Si, Te(Si)–B(Si) center, charge 0, spin 1/2, about Cs symmetry, nucleus: Te with 1 B at 2.40 Å and 3 Si at 2.64 to 2.66 Å, part of the defect, 2.66 Å from the atom with the most spin by r²SCAN on HSE06 geometries (remark: the cell is far too small for this state; sensitive to the k-mesh; the isotropic part lacks core polarization; in a test radical the isotropic part was over 25% off the all-electron value) → ¹²⁵Te isotropic hyperfine coupling constant A_iso -2828 MHz, anisotropic ¹²⁵Te hyperfine constant b (A∥ = a + 2b) -6.71 MHz